Computed values

SiC (No. 186), one Sc atom in place of Si at a (4,4) stacking fault (quadruple Shockley type) on the (0001) plane, 4H, Zhdanov sequence towards the Si face, q = -1
functional: r2SCAN (VASP)
remark: not checked against measurements; uncertain by about 0.01 eV from the potential step across the fault
energy change on moving the guest from a bulk cubic site on its lower-energy side of the polar fault to the site nearest the fault plane (negative if bound): 0.383 eV
energy change on moving the guest from a bulk cubic site on its lower-energy side of the polar fault to the lowest-energy site near the fault (negative if bound): 0.148 eV

AlN (No. 186), Ga_Al at the inversion domain boundary with the IDB* structure on the (10-10) plane, defect charge of 0
functional: r2SCAN meta-GGA
remark: not checked against measurements
segregation energy at the site closest to the fault plane (negative = bound): 0.048 eV
minimum segregation energy among sites near the fault, negative if attractive: -0.001 eV

GaAs (No. 216), Sn_As at the (111) intrinsic stacking fault, defect charge of -1
functional: r2SCAN (VASP)
remark: not checked against measurements; uncertain by about 0.005 eV from the potential step across the fault
dopant segregation energy at the site closest to the fault plane, taken from the side of the polar fault with the lower dopant energy, negative values meaning segregation is favored: -0.015 eV

Al/Ir-terminated IrAl(110) with one Al atom 2.2 Å below the surface replaced by O, optimized geometry has O off its nominal site
functional: RPBE on rescaled rev-vdW-DF2 geometries
remark: the same calculation in rev-vdW-DF2 missed its lab check on pure metals; metastable, as the impurity lies over 1 eV lower away from the site; reference state: a whole plane shifted sideways, so it may depend on the slab's size
segregation energy relative to the equivalent site 4.4 Å below the surface (negative if this site is favored): 0.44 eV

Mo (Im-3m), Cu on Mo's site at the top of the slip by 1/2[1-11] on (110)
functional: RPBE on r2SCAN geometries
remark: not checked against measurements
segregation energy at the site closest to the fault plane (negative = bound): -0.650 eV

Cu (No. 225), La substituting for Cu at the unstable stacking fault for 1/2[1-10] slip on (110)
functional: r2SCAN meta-GGA
remark: not checked against measurements; the reference site may not be converged
segregation energy at the site closest to the fault plane (negative = bound): -0.970 eV

Al (No. 225), Ag replacing Al at the coherent twin interface with (111) twin plane
functional: RPBE on rescaled r2SCAN geometries (VASP)
remark: not checked against measurements
segregation energy at the site closest to the fault plane (negative = bound): -0.003 eV
minimum segregation energy among sites near the fault, negative if attractive: -0.012 eV

Ru (No. 194), Ta substituting for Ru at the unstable stacking fault for 1/3[1-100] slip on (0001)
functional: RPBE on r2SCAN geometries
remark: not checked against measurements
segregation energy at the site closest to the fault plane (negative = bound): -0.326 eV

TiN (No. 225), O substituting for N at the unstable stacking fault for 1/2[1-10] slip on (110)
functional: r2SCAN meta-GGA
remark: not checked against measurements
segregation energy at the site closest to the fault plane (negative = bound): -0.383 eV

ZnTe (No. 216), interstitial Na atom at an intrinsic stacking fault (ISF) on (111), defect charge of +1
functional: HSE06 on r2SCAN geometries
remark: not checked against measurements
minimum segregation energy over sites in the planar fault, for the side of the polar fault on which the defect has the lower energy, negative if bound to the fault: -0.193 eV

Ir (No. 225), As replacing Ir at the coherent twin interface with (111) twin plane
functional: r2SCAN meta-GGA
remark: not checked against measurements
segregation energy at the site closest to the fault plane (negative = bound): -0.155 eV

substitutional B on the Si site 0.6 Å below the Ni-terminated δ-Ni2Si(100) surface, b < a < c setting
functional: r2SCAN+rVV10 on rescaled rev-vdW-DF2 geometries
remark: the same calculation in rev-vdW-DF2 missed its lab check on pure metals
segregation energy relative to the equivalent site 3.5 Å below the surface (negative if this site is favored): 0.27 eV